Within HSE06, the (101̄0) surface of AuCrTe₂ in R3̄m (5.7 Å thin film) is found to have a magnetic moment of 0.9 μB per atom.
Within r²SCAN, Na₂AuCoO₄ in Amm2 (remark: not the ground state) is found to have a magnetic moment of 0.2 μB per atom.
VIr₂Te₄Se₂ in Cm was studied in PBEsol, where its magnetic moment equals 0.1 μB per atom.
Within HSE06, BaV₂F₆ in P3̄1m (remark: not the ground state) is found to have a magnetic moment of 0.7 μB per atom.
Within HSE06, MgPt₄Ni₃Pd in Fmm2 is found to have a magnetic moment of 0.5 μB per atom.
Within MS0, the (110) surface of HfFeIrGa in F4̄3m (6.5 Å thin film) is found to have a magnetic moment of 0.4 μB per atom.
The (100) surface of Rb2AgVSe4 in Fddd (7.4 Å film) was studied in r²SCAN+rVV10, where its magnetic moment equals 0.1 μB per atom.
UIr2Ge2 in P4/nmm was studied in HSE06 (remark: not the ground state), where its magnetic moment equals 0.5 μB per atom.
Within LDA, Zr₄Fe₂As₃ in Amm2 is found to have a magnetic moment of 0.3 μB per atom.
A 2D sheet of VPt₂SSe₅ in Cm (2-layer-thick film) was studied in rVV10, where its magnetic moment equals 0.1 μB per atom.
Li₄IrO₄ in I4/m was studied in r²SCAN+D3(BJ)-ATM (remark: not the ground state), where its magnetic moment equals 0.3 μB per atom.
Within LDA, Fe2Co3 in R-3m is found to have a magnetic moment of 2.0 μB per atom.
Within LDA, TiZrCoSi₂ in F222 is found to have a magnetic moment of 0.1 μB per atom.
Within optPBE-vdW, PbCuF4 in C2/m is found to have a magnetic moment of 0.2 μB per atom.
The (100) surface of CrAsTe in Pca21 (9.4 Å film) was studied in LDA, where its magnetic moment equals 1.0 μB per atom.
Within HISS, the (010) surface of manganese gallate in C2/m (6.0 Å thin film) (remark: not the ground state) is found to have a magnetic moment of 0.7 μB per atom.
Within PBEsol, CrGeO₄ in I4₁md is found to have a magnetic moment of 0.3 μB per atom.
Hf₂CrN₃ in I4/mmm was studied in MS-B86bl, where its magnetic moment equals 0.4 μB per atom.
Within HSE06, the (100) surface of Cs2NiCl5 in I4mm (10.8 Å film) is found to have a magnetic moment of 0.1 μB per atom.
SrAgVTe₃ in P2₁/m was studied in HSE06, where its magnetic moment equals 0.3 μB per atom.
Within r²SCAN, a (11-20) film of Co2Ni7 (about 8 Å thick ({211} on the underlying cubic axes)) is found to have a magnetic moment of 1.0 μB per atom.
The (100) surface of Co₃Ni₈ in C2/m (11.3 Å thin film) was studied in PBEsol, where its magnetic moment equals 1.0 μB per atom.
Within r²SCAN+rVV10, NbFeIrAl in F4̄3m is found to have a magnetic moment of 0.2 μB per atom.
Within EV93, TbSeO₃Cl in Pnma is found to have a magnetic moment of 1.0 μB per atom.
Within HSE12, VWO₅ in P1 is found to have a magnetic moment of 0.1 μB per atom.
Within PBEsol, the (112̄0) surface of CsSmS₂ in R3̄m (6.2 Å thin film) is found to have a magnetic moment of 1.2 μB per atom.
Within HSE06, the (11-20) surface of BaVF6 in R-3m (3.7 Å film) is found to have a magnetic moment of 0.1 μB per atom.
Within r²SCAN, a film with its surfaces parallel to the (110) planes of MgMnRhPt (approx. thickness 9 Å, Cd instead of the outermost Mg) is found to have a magnetic moment of 1.2 μB per atom.
The (112̄0) surface of CoPtNiAl in R3m (6.7 Å thin film) was studied in HSE06, where its magnetic moment equals 0.7 μB per atom.
The (112̄0) surface of Rh₃Co₄ in R3̄m (6.5 Å thin film) was studied in r²SCAN, where its magnetic moment equals 1.5 μB per atom.
Within PBEsol, the (001) surface of Np₂Se₅ in P4₂/nmc (15.5 Å thin film) (remark: doubtful: the k-mesh, or the interpolation on it, may be too coarse) is found to have a magnetic moment of 0.9 μB per atom.
Ag₂Cu₂TeO₆ in C2/m was studied in PBEsol (remark: not the ground state), where its magnetic moment equals 0.2 μB per atom.